| compound | case | method | remark | ¹⁷O NMR quadrupolar coupling parameter C_Q [MHz] |
|---|---|---|---|---|
| amorphous indium zinc oxide with an atomic In:Zn ratio of 1:2 | O atom (bonded to 1 In and 4 Zn; to 1 In and 3 Zn without the defect; 2.58 Å from the defect) at interstitial H (charge -1; as H on metal; nearest metals Zn at 1.6 Å, In at 1.8 Å, Zn at 2.4 Å, Zn at 2.9 Å and Zn at 3.1 Å) | LAK on r²SCAN geometries | such values missed their lab check; a learned potential made the glass; usually not the lowest form at this charge | -1.23 |